DFT results

1. Hf2TiZrS8 (P2/m): DFT (LDA) mixing energy relative to Hf3ZrS8 and Ti3ZrS8 in the P2/m structure 8.773 meV/atom